Relaxed structures from a DFT study of the step Me* + H* → CH4 (earlier: CH4 dissociates at a bond to H) on bare Mo(110)

They can include metastable forms, forms that only their symmetry keeps from distorting, and reference structures, such as a clean host or a free molecule. Many lattices were held, and may come from another functional. Learned potentials proposed many of the starting structures, and made any amorphous part.

A slab (1 C, 4 H and 64 Mo atoms), relaxed in r2SCAN+rVV10 with the first 32 atoms held:
69
Lattice="10.8912 0 0 -3.6304 10.2683 0 0 0 19" pbc="T T F"
Mo 0.908 1.284 4.75
Mo 3.63 1.284 4.75
Mo 6.353 1.284 4.75
Mo 9.076 1.284 4.75
Mo 0 3.851 4.75
Mo 2.723 3.851 4.75
Mo 5.446 3.851 4.75
Mo 8.168 3.851 4.75
Mo -0.908 6.418 4.75
Mo 1.815 6.418 4.75
Mo 4.538 6.418 4.75
Mo 7.261 6.418 4.75
Mo -1.815 8.985 4.75
Mo 0.908 8.985 4.75
Mo 3.63 8.985 4.75
Mo 6.353 8.985 4.75
Mo 0 0 6.973
Mo 2.723 0 6.973
Mo 5.446 0 6.973
Mo 8.168 0 6.973
Mo -0.908 2.567 6.973
Mo 1.815 2.567 6.973
Mo 4.538 2.567 6.973
Mo 7.261 2.567 6.973
Mo -1.815 5.134 6.973
Mo 0.908 5.134 6.973
Mo 3.63 5.134 6.973
Mo 6.353 5.134 6.973
Mo -2.723 7.701 6.973
Mo 0 7.701 6.973
Mo 2.723 7.701 6.973
Mo 5.446 7.701 6.973
Mo 0.907 1.287 9.209
Mo 3.63 1.267 9.194
Mo 6.35 1.281 9.207
Mo 9.081 1.283 9.192
Mo 2.73 3.847 9.216
Mo -0.003 3.858 9.191
Mo 5.447 3.85 9.205
Mo 8.169 3.856 9.204
Mo -0.909 6.42 9.201
Mo 1.812 6.418 9.194
Mo 4.546 6.411 9.212
Mo 7.275 6.424 9.192
Mo -1.814 8.981 9.204
Mo 0.907 8.982 9.199
Mo 3.629 8.982 9.194
Mo 6.353 8.983 9.207
Mo 0.001 0.002 11.319
Mo 2.754 0 11.343
Mo 5.48 0.004 11.321
Mo 7.326 2.512 11.317
Mo -0.908 2.569 11.332
Mo 1.774 2.59 11.321
Mo 0.913 5.128 11.324
Mo 9.051 5.126 11.324
Mo -2.717 7.697 11.321
Mo 0.005 7.711 11.32
Mo 2.736 7.693 11.323
Mo 5.439 7.707 11.315
Mo 4.546 10.263 11.336
Mo 4.588 2.575 11.398
Mo 6.348 5.09 11.357
Mo 3.59 5.161 11.359
H 3.095 1.684 12.419
C 4.853 4.314 13.08
H 4.834 3.277 13.5
H 5.808 4.748 13.472
H 4.052 4.855 13.628

A slab (1 C, 4 H and 64 Mo atoms), relaxed in rev-vdW-DF2 with the first 32 atoms held:
69
Lattice="10.8912 0 0 -3.6304 10.2683 0 0 0 19" pbc="T T F"
Mo 0.908 1.284 4.75
Mo 3.63 1.284 4.75
Mo 6.353 1.284 4.75
Mo 9.076 1.284 4.75
Mo 0 3.851 4.75
Mo 2.723 3.851 4.75
Mo 5.446 3.851 4.75
Mo 8.168 3.851 4.75
Mo -0.908 6.418 4.75
Mo 1.815 6.418 4.75
Mo 4.538 6.418 4.75
Mo 7.261 6.418 4.75
Mo -1.815 8.985 4.75
Mo 0.908 8.985 4.75
Mo 3.63 8.985 4.75
Mo 6.353 8.985 4.75
Mo 0 0 6.973
Mo 2.723 0 6.973
Mo 5.446 0 6.973
Mo 8.168 0 6.973
Mo -0.908 2.567 6.973
Mo 1.815 2.567 6.973
Mo 4.538 2.567 6.973
Mo 7.261 2.567 6.973
Mo -1.815 5.134 6.973
Mo 0.908 5.134 6.973
Mo 3.63 5.134 6.973
Mo 6.353 5.134 6.973
Mo -2.723 7.701 6.973
Mo 0 7.701 6.973
Mo 2.723 7.701 6.973
Mo 5.446 7.701 6.973
Mo 0.907 1.288 9.203
Mo 3.631 1.268 9.19
Mo 6.349 1.281 9.202
Mo 9.081 1.282 9.187
Mo 2.731 3.847 9.211
Mo -0.004 3.857 9.187
Mo 5.447 3.85 9.198
Mo 8.169 3.857 9.199
Mo -0.908 6.42 9.196
Mo 1.813 6.418 9.189
Mo 4.546 6.41 9.208
Mo 7.275 6.424 9.186
Mo -1.814 8.98 9.198
Mo 0.906 8.982 9.195
Mo 3.629 8.982 9.19
Mo 6.353 8.982 9.201
Mo 0.001 0.002 11.312
Mo 5.479 0.003 11.315
Mo 7.326 2.513 11.308
Mo -0.908 2.568 11.327
Mo 1.773 2.591 11.313
Mo 0.911 5.13 11.319
Mo 9.053 5.126 11.317
Mo -2.718 7.697 11.315
Mo 0.006 7.709 11.314
Mo 2.735 7.695 11.318
Mo 5.442 7.707 11.307
Mo -0.876 10.267 11.336
Mo 4.548 10.262 11.331
Mo 4.59 2.578 11.39
Mo 6.348 5.088 11.35
Mo 3.587 5.164 11.35
H 3.091 1.684 12.423
C 4.85 4.318 13.068
H 4.831 3.274 13.494
H 5.814 4.758 13.464
H 4.042 4.866 13.617

A slab (1 C, 4 H and 64 Mo atoms), relaxed in PBEsol with the first 32 atoms held:
69
Lattice="10.8912 0 0 -3.6304 10.2683 0 0 0 19" pbc="T T F"
Mo 0.908 1.284 4.75
Mo 3.63 1.284 4.75
Mo 6.353 1.284 4.75
Mo 9.076 1.284 4.75
Mo 0 3.851 4.75
Mo 2.723 3.851 4.75
Mo 5.446 3.851 4.75
Mo 8.168 3.851 4.75
Mo -0.908 6.418 4.75
Mo 1.815 6.418 4.75
Mo 4.538 6.418 4.75
Mo 7.261 6.418 4.75
Mo -1.815 8.985 4.75
Mo 0.908 8.985 4.75
Mo 3.63 8.985 4.75
Mo 6.353 8.985 4.75
Mo 0 0 6.973
Mo 2.723 0 6.973
Mo 5.446 0 6.973
Mo 8.168 0 6.973
Mo -0.908 2.567 6.973
Mo 1.815 2.567 6.973
Mo 4.538 2.567 6.973
Mo 7.261 2.567 6.973
Mo -1.815 5.134 6.973
Mo 0.908 5.134 6.973
Mo 3.63 5.134 6.973
Mo 6.353 5.134 6.973
Mo -2.723 7.701 6.973
Mo 0 7.701 6.973
Mo 2.723 7.701 6.973
Mo 5.446 7.701 6.973
Mo 0.907 1.287 9.18
Mo 3.629 1.265 9.163
Mo 6.349 1.281 9.18
Mo 9.081 1.282 9.163
Mo 2.732 3.844 9.187
Mo -0.003 3.857 9.164
Mo 5.448 3.85 9.171
Mo 8.169 3.857 9.177
Mo -0.908 6.42 9.173
Mo 1.812 6.418 9.166
Mo 4.549 6.41 9.184
Mo 7.277 6.426 9.162
Mo -1.815 8.98 9.175
Mo 0.907 8.981 9.172
Mo 3.628 8.982 9.167
Mo 6.353 8.983 9.179
Mo -0.001 0.003 11.258
Mo 2.756 0.002 11.28
Mo 5.48 0.003 11.264
Mo 7.331 2.51 11.26
Mo 1.774 2.59 11.261
Mo 4.592 2.581 11.337
Mo 9.982 2.568 11.273
Mo 0.91 5.13 11.265
Mo 6.347 5.082 11.296
Mo 9.054 5.123 11.265
Mo 3.582 5.167 11.296
Mo -2.719 7.695 11.26
Mo 0.007 7.708 11.259
Mo 2.734 7.696 11.265
Mo 5.44 7.709 11.254
Mo 4.545 10.265 11.277
H 3.108 1.683 12.341
C 4.86 4.307 12.954
H 4.832 3.26 13.392
H 5.823 4.749 13.367
H 4.041 4.862 13.495
